With PBEsol, we obtain for the band of the Si-O stretch of O bonded to Hf and Si (mixed with the Hf-O stretch of O bonded to Hf and Si; one mode per cell) at the reacting site before the step O-Hf(NEtMe)(OH)2* + H2O → O-Hf(OH)3* + HNEtMe (earlier: Hf(NEtMe)4 binds at O-H and loses NEtMe as HNEtMe, then H2O replaces the grafted group's NEtMe with OH, releasing HNEtMe (twice)) on α-cristobalite SiO2(101) with 4.9 single silanols per nm² (1.6 nm² cell) (remark: not checked against measurements) an IR band intensity per simulation cell (electric field along the surface normal) of 280 km/mol. Calculations on Cd-doped wurtzite ZnO with Cd on 25% of cation sites ((0001) film, +1% biaxial strain, Zn36Cd12O48 SQS cell, homogeneous polarization switching via the h-BN-like structure) with LDA (remark: not checked against measurements) yield a ferroelectric switching barrier of 196.9 meV per formula unit, an energy of the polarization-reversed state with respect to the starting state, for a fixed dopant arrangement of 0.7 meV per formula unit and a spontaneous polarization Ps (half the switched charge along c) of 77.3 μC/cm². Calculations on an intermediate of the gas-phase ligand exchange Ru(CH3)Cp(CO)2 + Al(CH3)3 → Ru(CH3)2(CO)2 + Al(CH3)2Cp (S = 0, new bonds formed and old bonds not yet broken) with ωB97X-D3(BJ) yield a ΔS with respect to the free reactants at 298 K and 1 bar of -198.9 J/(mol K), a length of the additional Ru-Al bond between the two reactants of 2.51 Å, a Mayer bond index of the additional Ru–Al bond joining the two reactants of 0.28, a length of the additional Ru-C bond between the two reactants of 2.35 Å, a Mayer bond index of the additional Ru–C bond joining the two reactants of 0.39 and a sum of Hirshfeld charges on the atoms of the first reactant of 0.00 e. Calculations on Nb(CH3)3Cl2 on CH3-covered, Si-terminated NbSi2(10-12) (CH3 coverage 6.5 nm⁻²) (slab cell with a surface area of 1.53 nm²) with r²SCAN+rVV10//rev-vdW-DF2 (remark: the same calculation in rev-vdW-DF2 missed its lab check on clean surfaces; the surface itself rearranges; may include a further rebuilding of the surface) yield an adsorption energy E_ads (negative = bound) of -0.58 eV. Calculations on a vanadium interstitial in zinc blende Si0.5Ge0.5 (ordered alloy, q = 0, S = 1/2, approximately C_3v symmetry) with PBEsol on HSE06 geometries (remark: the ground state is unsure) yield an integrated spin density summed over all Ge sites of 0.22 electrons, an integrated spin density summed over all Si sites of 0.08 electrons and an integrated spin density summed over all V sites of 0.70 electrons. With HSE06, we obtain for a Mn substitutional on Zr (Mn_Zr) in monoclinic ZrO2 (charge -1, spin 2, about C1 symmetry, nucleus: Zr with 7 O at 2.06 to 2.31 Å, 3.3 Å from the atom with the most spin) a ∫(ρ↑ − ρ↓) dV over the atom's Voronoi cell of 0.005 electrons, a net s-electron spin within the atom's projector augmented-wave sphere of 0.001 electrons and a Nd↑ − Nd↓ in the atom's PAW sphere of 0.004 electrons. With r²SCAN+rVV10, we obtain for one Mo atom adsorbed on the Au(111) slab with an applied equibiaxial tensile strain of 3% (remark: not checked against measurements; the adatom is metastable, as it's lower once it enters or rearranges the surface; functionals disagree on its spin) a surface migration energy by the hopping mechanism, easiest direction of 0.080 eV. Calculations on an O atom (bonded to 3 In and 1 Zn; 2.81 Å from the defect) at interstitial H (charge -1; as H on metal; nearest metals Zn at 1.8 Å, In at 1.9 Å, In at 2.9 Å, In at 3.3 Å and In at 3.4 Å) in amorphous In-Ga-Zn oxide (In:Ga:Zn = 10:1:1) with HSE06 on r²SCAN geometries (remark: such values missed their lab check; a learned potential made the glass; the structure isn't a minimum in HSE06; usually not the lowest form at this charge) yield a ¹⁷O quadrupole coupling constant (C_Q) of 1.99 MHz. Calculations on the reaction AlH(Me-amd)* → Al(Me-amd)* + H* on Al/Cu-terminated η2-CuAl(001) (axes b < c < a) (Me-amd: N,N'-dimethylacetamidinate) with harmonic transition-state theory on r²SCAN+rVV10//rev-vdW-DF2 (remark: the same calculation in rev-vdW-DF2 missed its lab check on barriers; the barrier may be too low, as DFT didn't follow the whole path) yield a log10(kf/s⁻¹) at 200 °C of 0.9, a log10(kf/s⁻¹) at 300 °C of 3.4, a log10(kf/s⁻¹) at 400 °C of 5.1 and a log10 of the reverse rate coefficient in s⁻¹ per surface site at 300 °C, for unit coverages of the reacting species of 10.7. With ωB97M-V/SMD//B3LYP-D4, we obtain for OH⁻-induced splitting of Sc(OH)F(H2O)-NHSc(OH)2(H2O) (ScN model cluster) at its Sc–N bond under aqueous conditions (3 additional explicit water molecules, 1 M etchant, hydrolysis) (remark: this method missed its lab check; the metal has fewer neighbors than in many solids, so may react far more easily than its film; the metal may hold too few waters; ωB97M-V's barriers on metals are below measured ones; forms with a further bridge, which can be much lower, were left out) a gas-phase electronic energy component of the Gibbs free energy of activation at 25 °C of 75.3 kJ mol⁻¹, an implicit solvation contribution to the free energy barrier at 25 °C of -24.2 kJ mol⁻¹, a contribution of the zero-point energy change to the free energy of activation at 25 °C of -6.9 kJ mol⁻¹, a ΔH_therm contribution to ΔG‡(25 °C) of 0.8 kJ mol⁻¹ and an entropic contribution (−TΔS‡) to the Gibbs free energy of activation at 25 °C of -1.7 kJ mol⁻¹. Calculations on the third transition state in the aqueous cleavage of the Ge-Ge bond of GeH2(GeH3)-GeH3 (a cluster model of germanium) by F⁻ (2 further explicit waters, etchant at 1 mol/L, direct path with no adduct; at this point: H transfer) with ωB97M-V/SMD//B3LYP-D4 yield an intrinsic atomic orbital (IAO) charge on the Ge center of 0.71 e and a partial charge on the leaving germanium from intrinsic atomic orbital analysis of -0.10 e. With r²SCAN with HSE06 band edges, we obtain for a B substitutional on O (B_O) in B-Ta2O5 (8f Wyckoff site, 2 Ta neighbours, mean distance 1.92 Å) (remark: a charge may not be stable; a further charge may be stable) a lowest stable charge state of -3 e. With r2SCAN, we obtain for antipolar o-HfO2 (Pbca) with 6.25% Gd cation substitution compensated by 1.56% vacancies on the O sublattice (epitaxial constraint: polar phase (111), biaxial strain +3%, orientation of lowest energy for this phase, 1 SQS, Hf30Gd2O63) (remark: not checked against measurements) a shortest pseudocubic lattice parameter of 5.131 Å, an intermediate pseudocubic lattice constant of 5.146 Å and a length of the longest pseudocubic cell edge of 5.300 Å. Calculations on Ca on Ga's site in beta-Ga2O3 in C2/m (charge 0, spin 1/2, on the Ga site with 6 O at a mean 2.00 Å, about C1 symmetry, nucleus: Ga with 4 O at 1.81 to 1.91 Å, 1.91 Å from the atom with the most spin) with PBEsol on HSE06 geometries (remark: the isotropic part lacks core polarization) yield an isotropic hyperfine parameter a(⁶⁹Ga) of -54.3 MHz and a Ga-69 dipolar hyperfine constant A_dip (A∥ = A_iso + 2A_dip) of 1.56 MHz. Calculations on Re_ad on free-standing ML 2H-MoS2 with rev-vdW-DF2 (remark: the same atoms are lower as another defect; such values missed their lab check) yield an acceptor level (0/-) above Ev of 1.43 eV, an acceptor level (0/-) below Ec of 0.30 eV and a Fermi-level position of the 0/-1 charge-state transition, with the vacuum level as zero of -4.73 eV. Calculations on As on the Ga site near the interface of Al2O3 on As-terminated In0.5Ga0.5As(001) (5.4 Å deep in In0.5Ga0.5As at the lower interface 2, As-terminated In0.5Ga0.5As(001)/Al2O3, 4 As neighbours) with HSE06 (remark: one site in one model) yield a total spin magnetisation in charge state -1 of 1 Bohr magnetons, a nearest-neighbor distance of the As atom, to As, charge state -1 of 2.481 Å, a partial charge of the arsenic atom from intrinsic atomic orbitals, charge state -1 of 0.14 e and a max. Hirshfeld spin per atom (As, q = -1) of 0.23 Bohr magnetons.